## theta-Al2O3, N-Si pair (NO–SiAl), most stable geometry for each charge state
DD-r2SCAN results
remark: the supercell may bias an open shell's anisotropy; not checked against measurements
gradient of formation energy against tensile biaxial strain, (001) plane, charge +1, p-type limit (E_F at VBM): -64 meV/%
strain coefficient of the formation energy for uniaxial stress along [100], tension positive, charge state q = +1, E_F = VBM: -31 meV/%

## α-quartz SiO2, B-K pair (B_Si–K_i), most stable geometry for each charge state
HSEsol results
remark: the supercell may bias an open shell's anisotropy; not checked against measurements
gradient of formation energy against tensile biaxial strain, (001) plane, charge +1, p-type limit (E_F at VBM): -128 meV/%
rate of change of the formation energy with uniaxial-stress tensile strain along [100], q = +1, Fermi energy at the valence band edge, lowest value over orientations: -106 meV/%
max. dE_f/dε over orientations (uniaxial stress ∥ [100], tensile ε > 0, q = +1, E_F = E_VBM): 12 meV/%